DFT results

WMoSeS3 (P3m1) by r2SCAN+rVV10 → effective mass of holes in the a–b plane 0.62 m_e, hole effective mass along [001] 6.6 m_e
NpTaO6 (C2/m) by r2SCAN meta-GGA → effective hole mass along a direction tilted 17° from the c axis 2.1 m_e, mh* (∥ b) 2.2 m_e, hole effective mass at 17 degrees from the direction perpendicular to the bc plane 7.5 m_e
Ag2RuO2F4 (C2/m) by r2SCAN+rVV10 → effective hole mass along a direction tilted 7° from the c axis 1.3 m_e, mh* (∥ b) 3.3 m_e, hole effective mass at 7 degrees from the direction perpendicular to the bc plane 12 m_e
C10H8FeN4O2 (P-1) by r2SCAN+rVV10 → hole band mass in a direction inclined at 10° to [100] 19 m_e
dolomite-type SrSn(BO3)2 by r2SCAN meta-GGA → effective mass of holes in the a–b plane 2.9 m_e, hole effective mass along [001] 9.2 m_e
BaYCuSe3 (P21/m) by r2SCAN+rVV10 → mh* (∥ b) 0.47 m_e, hole mass 14° off [101] 5.8 m_e, hole mass 12° off [10−1] 28 m_e
CsMgInAs2 (C2/m) by r2SCAN+rVV10 → hole band mass in a direction inclined at 2° to [100] 0.60 m_e, mh* (∥ b) 0.88 m_e, hole effective mass mh* at 2° from the (001) normal 6.0 m_e
Ac2HgO2S2 (P-3m1) by r2SCAN+rVV10 → effective mass of holes in the a–b plane 2.0 m_e, hole effective mass along [001] 1.7 m_e